Computed values

NiPd2Co2 [I4mm, no. 107] / DFT (PBEsol) / elastic tensor component C13 178.4 GPa / elastic tensor component C33 287.6 GPa / elastic tensor component C44 120.9 GPa / highest spin magnetic moment among all atomic sites 1.842 μ_B / polycrystalline Poisson's ratio ν (Hill average) 0.314 / longitudinal sound speed in the polycrystalline material 5.689 km/s
TlCsCl2 [R3m, no. 160] / DFT (r2SCAN) / elastic tensor component C13 14.70 GPa / elastic tensor component C33 29.46 GPa / elastic tensor component C44 10.65 GPa / polycrystalline Poisson's ratio ν (Hill average) 0.347
Al3InAs2Sb2 [R3m, no. 160] / DFT (PBEsol) / elastic tensor component C13 31.90 GPa / elastic tensor component C33 111.0 GPa / elastic tensor component C44 26.65 GPa / polycrystalline Poisson's ratio ν (Hill average) 0.277 / Vickers hardness (empirical model) 4.560 GPa / longitudinal sound speed in the polycrystalline material 4.671 km/s
Ga3Co2Mn [P4/mmm, no. 123] / DFT (r2SCAN) / elastic tensor component C13 128.9 GPa / elastic tensor component C33 164.8 GPa / elastic tensor component C44 105.9 GPa / highest spin magnetic moment among all atomic sites 3.336 μ_B / polycrystalline Poisson's ratio ν (Hill average) 0.301 / longitudinal sound speed in the polycrystalline material 5.300 km/s
AgPt2Mo [P4/mmm, no. 123] / DFT (PBEsol) / elastic tensor component C13 170.0 GPa / elastic tensor component C33 306.0 GPa / elastic tensor component C44 97.82 GPa / polycrystalline Poisson's ratio ν (Hill average) 0.311 / longitudinal sound speed in the polycrystalline material 4.685 km/s / transverse sound velocity vt of the polycrystalline aggregate 2.453 km/s
Ni7Pd3 [P-6m2, no. 187] / DFT (PBEsol) / elastic tensor component C13 143.6 GPa / elastic tensor component C33 346.2 GPa / elastic tensor component C44 49.03 GPa / highest spin magnetic moment among all atomic sites 0.775 μ_B / polycrystalline Poisson's ratio ν (Hill average) 0.354
Ru3VGe2 [P4/mmm, no. 123] / DFT (PBEsol) / elastic tensor component C13 172.4 GPa / elastic tensor component C33 400.4 GPa / elastic tensor component C44 96.91 GPa / highest spin magnetic moment among all atomic sites 0.650 μ_B / polycrystalline Poisson's ratio ν (Hill average) 0.311 / longitudinal sound speed in the polycrystalline material 6.094 km/s
RhSrNaF6 [P312, no. 149] / DFT (PBEsol) / elastic tensor component C13 48.65 GPa / elastic tensor component C33 68.51 GPa / elastic tensor component C44 35.01 GPa / polycrystalline Poisson's ratio ν (Hill average) 0.338
Fe3CrNb2 [P6_3/mmc, no. 194] / DFT (PBEsol) / elastic tensor component C13 169.8 GPa / elastic tensor component C33 369.5 GPa / elastic tensor component C44 90.13 GPa / highest spin magnetic moment among all atomic sites 0.721 μ_B / polycrystalline Poisson's ratio ν (Hill average) 0.323 / longitudinal sound speed in the polycrystalline material 6.550 km/s
Zn4FeZr5 [P4/mmm, no. 123] / DFT (PBEsol) / elastic tensor component C13 104.0 GPa / elastic tensor component C33 155.0 GPa / elastic tensor component C44 32.13 GPa / highest spin magnetic moment among all atomic sites 0.963 μ_B / polycrystalline Poisson's ratio ν (Hill average) 0.364 / longitudinal sound speed in the polycrystalline material 4.835 km/s
NiPdCo5Fe7 [P4mm, no. 99] / DFT (PBEsol) / elastic tensor component C13 202.7 GPa / elastic tensor component C33 238.4 GPa / elastic tensor component C44 132.7 GPa / highest spin magnetic moment among all atomic sites 2.854 μ_B / polycrystalline Poisson's ratio ν (Hill average) 0.350
NbPdZn2 [P4/mmm] / DFT (PBEsol) / elastic tensor component C13 158.9 GPa / elastic tensor component C33 156.4 GPa / elastic tensor component C44 110.6 GPa / polycrystalline Poisson's ratio ν (Hill average) 0.385 / longitudinal sound speed in the polycrystalline material 4.769 km/s / transverse sound velocity vt of the polycrystalline aggregate 2.061 km/s